First-principles data

## Ti<sub>3</sub>Au<sub>2</sub>C<sub>2</sub> (space group R-3m, No. 166), (0001) face
DFT-r2SCAN results
r2SCAN E<sub>ads</sub>(H<sub>2</sub>O, molecular): -0.25 eV

## Ni13Pt11 (space group I4/mmm), (103) surface
DFT-r2SCAN results
r2SCAN E<sub>ads</sub>(H<sub>2</sub>O, molecular): -0.57 eV

## Pd6AuAl (space group I41/amd), (102) surface
DFT-r2SCAN results
r2SCAN E<sub>ads</sub>(H<sub>2</sub>O, molecular): -0.47 eV

## Pd17Tl7 (space group P4/mmm), (001) surface
DFT-r2SCAN results
r2SCAN E<sub>ads</sub>(H<sub>2</sub>O, molecular): -0.40 eV

## Sc6Rh8Pb3 (space group P-3m1), (0001) surface
DFT-r2SCAN results
r2SCAN E<sub>ads</sub>(H<sub>2</sub>O, molecular): -0.19 eV

## VO (space group Pmmn, No. 59), (010) face
DFT-r2SCAN results
r2SCAN E<sub>ads</sub>(H<sub>2</sub>O, molecular): -0.75 eV

## Nb<sub>2</sub>ReRuAu<sub>2</sub> (space group P4mm, No. 99), (001) face
DFT-r2SCAN results
r2SCAN E<sub>ads</sub>(H<sub>2</sub>O, molecular): -0.32 eV

## Ti<sub>13</sub>Sn<sub>8</sub>N<sub>7</sub> (space group R3m, No. 160), (0001) face
DFT-r2SCAN results
r2SCAN E<sub>ads</sub>(H<sub>2</sub>O, molecular): -0.11 eV